Calculated properties

compound  space group  case  lab value  theory  remark  result
Be4S3O  P-43m  on the lattice of Be4Se3O  -  LDA  without LO-TO splitting  highest zone-center phonon 638 cm-1
β-TaNO  P21/c  +2% biaxial strain in the (001) plane, other dimensions held  -  PBEsol  -  lowest optical phonon at the zone centre (negative if imaginary) 118.6 cm⁻¹; mean electronic relative permittivity 8.838; long-wavelength refractive index (mean over directions) 2.973
HfZr2C  C2/c  -  -  optB88-vdW  doubtful: it includes the strain energy of another functional's geometry  energy of mixing from Zr3C and Hf3C in the Immm structure 5.645 meV/atom
CoRhMo2  Pmmm  +2.4% uniaxial strain along [001]  -  PBEsol  -  lowest optical phonon at the zone centre (negative if imaginary) 133.5 cm⁻¹
Mg2In3  R-3m  -  -  PBEsol  -  calculated band gap 0.0 eV
NbReB2  Amm2  -  -  r2SCAN+rVV10  -  volume 11 Å³/atom
SnCu2Te3  Imm2  at 4.5 GPa  -  PBEsol  -  density of states within about 0.2 eV of the Fermi level 0.116 states/eV per atom
BiCsTe2  R-3m  -  -  HSE06  -  calculated smallest direct gap 1.794 eV
SiGe  P-6m2  +1% biaxial strain in the (0001) plane, other dimensions held  Si0.5Ge0.5 (alloy, amorphous): optical gap = 1.43 eV (film, hydrogenated a-Si,Ge:H, about 50 at.% Ge, magnetron sputtered, Tauc plot)  HSE06  -  calculated band gap 1.0 eV
Ga3La  Pmmn  -  -  HSE06  without LO-TO splitting  highest zone-center phonon 190 cm-1
CdSiF6  R-3  -1% biaxial strain in the (10-10) plane  -  HSE06  -  lattice constant c 13.44 Å; density 3.996 g/cm³; mean distance to the nearest neighbour 1.758 Å; shortest distance from F to its first shell of neighbours 1.689 Å; longest distance from F to its first shell of neighbours 1.690 Å; strain normal to the (10-10) plane 0.543 %
Zn6TiSc2  P6/mmm  -  -  r2SCAN  -  volume 16 Å³/atom